Simulation summary

wurtzite ZnO co-doped with Na (25% of cation sites) and Al (25% of cation sites), stress-free, one quasi-random Zn24Na12Al12O48 cell; r²SCAN+rVV10; average Bader charge per Zn atom 1.28 e; average Bader charge per Na atom 0.86 e; average Bader charge per Al atom 2.56 e; average Bader charge per O atom -1.49 e
zinc blende ZnO with Y on 8.33% of the cation sites and compensating vacancies on 4.17% of the cation sites, stress-free, one quasi-random Zn42Y4O48 cell; r²SCAN+rVV10; average Bader charge per Zn atom 1.27 e; average Bader charge per Y atom 2.21 e; average Bader charge per O atom -1.30 e
wurtzite Zn$_{0.67}$Mg$_{0.33}$O with gallium substituted on 8.33% of cation sites and a compensating cation-vacancy concentration of 4.17% of cation sites, stress-free, one quasi-random Zn26Mg16Ga4O48 cell; r²SCAN+rVV10; average Bader charge per Zn atom 1.28 e; average Bader charge per Mg atom 1.74 e; average Bader charge per Ga atom 1.92 e; average Bader charge per O atom -1.43 e
Mg-substituted ZnS in the layered hexagonal phase, kept flat, with Mg at 4.17% cation-site occupancy, stress-free, one quasi-random Zn46Mg2S48 cell; r²SCAN+rVV10; average Bader charge per Zn atom 1.00 e; average Bader charge per Mg atom 1.69 e; average Bader charge per S atom -1.03 e
polar Pca2₁ phase of Hf$_{0.5}$Zr$_{0.5}$O$_2$ with 3.12 cat.% Zn and 3.12 cat.% W, stress-free, one quasi-random Hf15Zr15ZnWO64 cell; r²SCAN+rVV10; average Bader charge per Zn atom 1.41 e; average Bader charge per Hf atom 2.73 e; average Bader charge per Zr atom 2.69 e; average Bader charge per W atom 3.14 e; average Bader charge per O atom -1.34 e